First-principles data

formula; system; theory; remark; log10 of the ratio of the uptake rate on Mo(110) to that on Si3N4 at 150 °C; log10 of the ratio of the uptake rate on Mo(110) to that on Si3N4 at 250 °C; log10 of the ratio of the uptake rate on Mo(110) to that on Si3N4 at 350 °C
bare Mo(110) versus amorphous Si3N4 with 4.3 NH2 and 4.3 NH per nm²; "initial uptake of Mo(CO)6 after the inhibitor aniline (100 Pa; a layer with a one-molecule gap in each cell wherever it stays), precursor at 10 Pa"; transition-state theory on r2SCAN+rVV10 (no better than guessing on published processes); "this method missed its lab check on sticking probabilities; first steps on ideal surfaces, not a film's selectivity; one patch of a glass that a learned potential made; the slab has a lower form; this approach missed its lab check on selectivity; uptake on Mo(110) may be too high"; 11.8; 10.3; 9.3